{"formula": "MgNa2SiSe4", "sg": "Fmm2", "xc": "SevenNet-l3i5+D3(BJ) (machine-learned potential)", "volume [Å³ per atom]": 27}
{"formula": "ordered TaSi1.5Ge0.5", "sg": "Amm2", "xc": "LDA", "remark": "doubtful: it includes the strain energy of another functional's geometry", "energy of mixing from TaGe2 and TaSi2 in the I4/mmm structure [meV/atom]": 14.89}
{"formula": "TiMoS4", "sg": "Cm", "case": "atomically thin sheet, thickness 1 layer", "xc": "HSE06+D3(BJ)", "remark": "doubtful: this k-mesh is coarse for a metal", "ionization potential [eV]": 6.5}
{"formula": "barium bismuth oxyborate (BaBiBO4)", "sg": "C2/m", "xc": "HSE06", "energy of formation [eV per atom]": -2.2}
{"formula": "SrRu2GeAs", "sg": "I4mm", "case": "(100) surface, slab thickness = 6.3 Å", "xc": "HSE06", "density of states within about 0.2 eV of the Fermi level [states/eV per atom]": 0.538}
{"formula": "V4Fe4Ir5", "sg": "I4/m", "xc": "PBEsol+DMFT", "largest lasting moment of a d shell in the paramagnet [μB]": 0.509, "largest instantaneous moment of a d shell [μB]": 1.893, "mass enhancement of the quasiparticles": 1.450}
{"formula": "CsAgF3", "sg": "Cmmm", "case": "neutral F vacancy (site 1 of 2), 30-atom cell, from the pure elements", "xc": "BLYP", "defect formation energy [eV]": 1.9}
{"formula": "PtAuAg2", "sg": "Pmm2", "xc": "MACE-MPA-0 (machine-learned potential)", "volume [Å³ per atom]": 17}
{"formula": "Mn5Fe", "sg": "P-6m2", "xc": "WC", "density of states within about 0.4 eV of the Fermi level [states/eV per atom]": 1.066}
{"formula": "B2 TiRu", "sg": "Pm-3m", "case": "substitutional Er impurity at the Ti site, 1 in every 16 substituted", "xc": "r2SCAN", "density of states within about 0.4 eV of the Fermi level [states/eV per atom]": 0.371, "spin polarisation near the Fermi level [%]": -33.64, "net spin moment of the cell [μB]": 2.787, "largest spin moment on one atom [μB]": 2.865}
{"formula": "La3CuGeS7", "sg": "P6_3", "case": "substitutional Bi impurity at the S site (site 2 of 3), 1 in every 14 substituted", "xc": "LDA", "remark": "doubtful", "net spin moment of the cell [μB]": 0.499, "largest spin moment on one atom [μB]": 0.229}
{"formula": "Al7P4As3", "sg": "R3", "xc": "r2SCAN", "hole mass (harmonic mean over directions) [m_e]": 0.329, "shear modulus (Hill average) [GPa]": 49.15, "Young's modulus (Hill average) [GPa]": 123.5, "elastic constant C11 [GPa]": 159.5, "elastic constant C12 [GPa]": 52.28, "elastic constant C13 [GPa]": 42.18}
{"formula": "MgSn2O3", "sg": "Pmmn", "xc": "r²SCAN+D3(BJ)", "lattice constant a [Å]": 3.782, "lattice constant b [Å]": 11.37, "lattice constant c [Å]": 4.760}
{"formula": "HNiOCl", "sg": "R3m", "case": "(010) surface, slab thickness = 8.1 Å", "xc": "HSE06", "net moment [μB per atom]": 0.5}
{"formula": "BaMnS2O8", "sg": "R-3", "case": "neutral interstitial Mn, 36-site supercell", "xc": "AK13", "net spin moment of the cell [μB]": 20, "largest spin moment on one atom [μB]": 4.697}
{"formula": "Y2Cr2CSi2", "sg": "C2/m", "case": "substitutional Sb impurity at the Si site, 1 in every 8 substituted", "xc": "BEEF-vdW", "remark": "doubtful: it includes the strain energy of another functional's geometry", "substitution energy [eV]": 0.9}
{"formula": "WV2O6", "sg": "P42/mnm", "case": "(001) surface, 8.6 Å film", "xc": "BEEF-vdW", "computed band gap [eV]": 0.0}
{"formula": "RhCu5", "sg": "P4/mmm", "xc": "r2SCAN", "density of states within about 0.2 eV of the Fermi level [states/eV per atom]": 0.637}
{"formula": "CdHgAsBr", "sg": "Pmma", "case": "atomically thin sheet, thickness of 2 layers", "xc": "HSE06+D3", "electron affinity [eV]": 4.0}
{"formula": "CaInB2O6", "sg": "R-3", "case": "substitutional Si impurity at the In site, 1 in every 4 substituted", "xc": "MACE-MPA-0 (machine-learned potential)", "substitution energy [eV]": -4.5}
{"formula": "ordered Hf0.5Ti0.5N", "sg": "R-3m", "case": "neutral Ti-on-Hf antisite defect, 28-site supercell", "xc": "r²SCAN+SOC", "density of states within about 0.4 eV of the Fermi level [states/eV per atom]": 0.409}
{"formula": "SrLaF5", "sg": "C2/c", "xc": "r2SCAN", "energy of formation [eV per atom]": -4.4}
{"formula": "copper(II) tantalate (CuTa2O6)", "sg": "P-1", "xc": "MACE-MPA-0 (machine-learned potential)", "remark": "not the ground state", "volume [Å³ per atom]": 13}
{"formula": "HfAuCuIn", "sg": "F-43m", "case": "(110) surface, slab thickness = 4.6 Å", "xc": "HSE06", "computed band gap [eV]": 0.0}